Computed values

Within scalar-relativistic r2SCAN, the carbon–hafnium neutral-atom pair in isolation (lowest electronic state found, relative to the separated-atom limit) (remark: not checked against measurements) is found to have a pair interaction energy at an interatomic distance of 0.5 Å of 656.0 eV, a pair interaction energy at an interatomic distance of 0.6 Å of 364.8 eV and a pair interaction energy at an interatomic distance of 0.7 Å of 208.5 eV.
Within ωB97X-D3(BJ), gaseous Me2S⁺ (doublet, cation of: dimethyl sulfide) is found to have a Hirshfeld charge on each CH3 group of 0.26 e, a charge on the S atom from Hirshfeld population analysis (HPA) of 0.48 e, a Hirshfeld spin population of each CH3 fragment of 0.10 and an unpaired spin population on sulfur from Hirshfeld analysis of 0.80.
Within r2SCAN+rVV10, the band of the antisymmetric N-H stretch of weakly hydrogen-bonded NH2 bonded to Al and Mo (one mode per cell) at the reacting site after the step N-H* + MoO2Cl2 → N-MoO2Cl* + HCl on AlN(10-10) passivated with one NH2 group on every outermost Al and one H atom on every outermost N (0.9 nm² supercell) (remark: the product may have lower forms) is found to have a ⟨d⟩ of the stretching bonds of 1.021 Å and a k∥ (Cartesian, interatomic, along the bond) of 38.9 eV/Å².
a 4-layer stack of H-MoTe2 in AbA CaC AcA CaC stacking (stacking sequence read from the bottom up, capital letters denote anions) was studied in optB86b-vdW (remark: not checked against measurements), where its fixed lattice constant (a = a_monolayer) equals 3.518 Å, its binding energy per pair of adjacent layers equals 25.71 meV/Å², its potential step ΔV (upper minus lower vacuum) equals 56.1 mV and its out-of-plane 2D polarization (positive upward) equals 0.497 pC/m.
Within DFT-PBEsol, polar orthorhombic (space group No. 29) ZrO2 with Sc on 6.25% of cation sites, compensating V_O on 1.56% and uncompensated V_O on 1.56% of O sites (zero stress, single Zr30Sc2O62 SQS, lowest-energy unconstrained switching path found, 32 f.u. reversed) (remark: not checked against measurements; a path that begins at a vacancy wasn't tried) is found to have an energy barrier to polarisation reversal, ΔEb of 34.3 meV per formula unit.
Interstitial Cl (Cl_i) in alpha-germanium telluride (#160) was studied in HSE06 + a hydrogenic model with r2SCAN's band mass (remark: a lower state may be missing; the guest may have taken a host atom's site; spin-orbit coupling matters here, and is left out; this method missed its lab check), where its (-/0) CTL above the VBM equals 0.00 eV and its (-/0) CTL below the CBM equals 0.73 eV.
a free-standing (110) film of 7 cation layers cut from cubic (Fm-3m) ZrO2 (bare, held to its symmetry) was studied in one-shot HSE06 on r2SCAN+rVV10 orbitals and geometries (remark: not checked against measurements; keeps its phase only while its symmetry is held), where its γ_surf (mean of both faces) equals 1.46 J m⁻² and its energy above the bulk monoclinic (P21/c) polymorph equals 647.9 meV per cation.
Within PBEsol ΔSCF on r2SCAN+rVV10 geometries, a C atom (in CH3N; bonded to 3 H and N) of the adsorbed product of the step NMe2* → NMe* + CH3* (earlier: NMe2 is adsorbed alone) on adsorbate-free Ir(111) (adsorbed at an areal density of 0.98/nm²) (remark: not checked against measurements; the product may have lower forms) is found to have a core-level C 1s binding-energy shift (relative to C bonded to 3 H and N in gaseous HNMe2, after adding the adsorbate-free surface's work function) of -0.78 eV.
Within HISS, a vacancy of O in wurtzite ZnO (P63mc) (net spin 1 μB at charge +1 and 0 μB at charge 0) (remark: one charge is never the lowest (negative U)) is found to have a ΔQ in the one-dimensional configuration coordinate diagram (+1/0) of 5.63 amu^½ Å and a peak atomic displacement for the +1/0 charge-state pair of 0.38 Å.
The etch step *Ti + *OH + HF(g) → *Ti-F + H2O(g) (HF turning OH into H2O, with its F going to Ti; once the site has reacted with 1 HF) on bare TiO2-terminated tetragonal SrTiO3(001) (surface unit cell of 1.21 nm²) was studied in RPBE//r2SCAN+rVV10 (remark: not checked against measurements), where its adsorption energy before reaction (negative if bound) equals -0.39 eV, its energy of reaction between the separated reactants and the separated products equals -0.66 eV, its reaction energy to the adsorbed products, referenced to the separated reactants, excluding desorption equals -0.61 eV and its ΔE_des of the gaseous product equals -0.05 eV.
Within optB88-vdW//rev-vdW-DF2, the decomposition of surface-bound SiFN(CH3)2 to surface-bound N(CH3)2 and SiF on silicon-terminated tetragonal WSi2(112) (remark: the same calculation in rev-vdW-DF2 missed its lab check; the surface itself rearranges) is found to have an activation barrier relative to the adsorbed reactant of 0.17 eV.
Within r2SCAN+rVV10, the reaction O-SiHCl2* + NH2 → O-SiCl2* + NH3 (hydrogen abstraction by a radical; following O-H* + SiHCl3 → O-SiHCl2* + HCl; the grafted Si is bonded to one O of the surface) on α-cristobalite SiO2(101) surface with 4.9 single silanol groups/nm² (1.63 nm² surface cell) is found to have an energy of the slab's highest occupied state with respect to vacuum prior to reaction of -8.08 eV, an energy of the slab's lowest unoccupied state relative to the vacuum level before reaction of -1.37 eV and an outward dipole change Δμ per cell (TS − initial surface) of 0.13 e Å.
An In atom (bonded to 5 O at 2.05 to 2.30 Å) in amorphous In-Ga-Zn-O (In:Ga:Zn = 4:1:1) (undefected host, quenched structure no. 4) was studied in LAK on r2SCAN geometries (remark: such values missed their lab check, which had only other elements; a learned potential made the glass; the sign means little, as η is near 1), where its C_Q (e²qQ/h) of ¹¹⁵In equals 272 MHz.
Within r2SCAN+rVV10//rev-vdW-DF2, PF3 adsorbed on Ru(0001) with an O precoverage of 7.5 nm⁻² (1.59 nm² surface supercell) (remark: the same calculation in rev-vdW-DF2 missed its lab check on clean surfaces) is found to have a ΔE_ads (negative for stable adsorption) of -2.03 eV.
Within r2SCAN-D4//ωB97X-D3(BJ), the gas-phase dissociative ionization e⁻ + ZrClBr2 → ZrClBr + Br⁺ + 2 e⁻ (remark: not checked against measurements) is found to have a thermochemical reaction threshold ΔE(0 K) of 16.45 eV.
A Ga atom (bonded to 4 O; 3.75 Å from the defect) at an O vacancy holding two H (charge +2; as one H on metal and a hydroxyl; the missing O was bonded to 3 In and 1 Ga; nearest metals Ga at 1.7 Å, In at 2.3 Å, In at 2.6 Å, In at 2.9 Å and In at 3.3 Å) in amorphous In-Ga-Zn-O (In:Ga:Zn = 3:1:1) was studied in HSE06 on r2SCAN geometries (remark: such values missed their lab check; a learned potential made the glass), where its ⁷¹Ga NMR quadrupolar coupling parameter C_Q equals 15.2 MHz.